| Compound | Symmetry | Theory | Result |
|---|---|---|---|
| TiSiO4 | Cmmm | r2SCAN+rVV10 | hole mass (harmonic mean over directions) 1.772 m_e |
| tetragonal Mg1 Te3 | P-42_1m, #113 | PET-OMat-S (machine-learned potential) | formation energy -0.24 eV/atom |
| orthorhombic Cs1 Lu1 Se1 Te1 | Pmm2, #25 | PBE | volume 47.2 Å³/atom |
| orthorhombic Bi1 I1 O2 Sr1 | Cmcm, #63 | PBEsol | mean electron effective mass 0.54 m_e |